Crystal; Symmetry; Case; Theory; Remark; Result
Pd12CuIn3; P4/mmm; Sn_In (site 1 of 2), 1/6 substitution; DFT (r2SCAN); -; mean density of states in a window of roughly ±0.4 eV centred on EF 0.707 states/eV per atom
NbWNi2Ge2; Pmn21; -; r2SCAN-L; doubtful: it includes the strain energy of another functional's geometry; energy of mixing ΔE_mix (reference states: NbNiGe and WNiGe, both in space group Pnma) -11.93 meV per atom
Cd2HgO3; Imm2; -; DFT-PBEsol; -; bulk modulus 102 GPa
MnVP2O8F2; P-1; neutral Va_P, supercell of 28 atoms; N12; -; "total spin moment ms of the cell 3.001 Bohr magnetons; largest atomic spin magnetic moment 2.007 Bohr magnetons"